Computed values

LDA on PBEsol geometries run on TiSi₂ (Cmcm), randomly distributed O interstitials, 12.1 per 100 lattice sites, begun on the site that a later DFT search found finished: change in energy per interstitial if begun instead on the site that a learned potential chose = -0.06 eV